Computed values

## Fe₇PtN₂ in Fm3̄m
r²SCAN results
volume: 11.2 Å³ per atom

## Ta₄FeP in P4/mcc
r²SCAN results
shear modulus: 119 GPa
Young's modulus: 303 GPa

## Pd₆Au₅As (123) in Immm
BEEF-vdW, on RPBE's structures results
adsorption energy of H by BEEF-vdW: -0.05 eV
adsorption energy of OOH by BEEF-vdW: 3.84 eV
adsorption energy of H less that of OOH by BEEF-vdW: -3.88 eV

## stannite-type Cu₂ZnSiTe₄
the study of doping limits (r2SCAN+rVV10, against HSE06's band edges) results
n-type doping limit below the conduction-band bottom: 0.70 eV
p-type doping limit above the valence-band top: -0.13 eV
lower doping limit: -0.13 eV